HfZr3Rh4 (space group P4/mmm) was studied in r²SCAN, where its width of the hyperbolic frequency range equals 0.00 eV and its average interband contribution to Im(ε) in the 800–2500 nm range equals 21.